First-principles data

Q: What does r²SCAN ΔSCF on r²SCAN+rVV10 geometries give for a surface Ti atom (bonded to 5 O, and to I of the adsorbate; 1.5 Å below the adsorbate-free surface's top heavy atom) beside reacted SiH2I2 (split into H2ISi (on O) and I (on Ti)) on hydroxylated anatase TiO$_{2}$(001) at a terminal OH coverage of 4.7 nm⁻² (coverage = 0.78/nm2) (remark: its lab check passed, but had no case like this; the real surface's full reconstruction is left out; other products may be lower; less sure for a transition metal in a compound)?
A: The binding energy offset of the titanium 2p3/2 photoemission peak from the substrate's own peak is -0.44 eV, the initial-state contribution to the Ti 2p3/2 core-level shift relative to the substrate peak is -0.27 eV and the relaxation contribution to the Ti 2p3/2 chemical shift with respect to the substrate peak is -0.17 eV.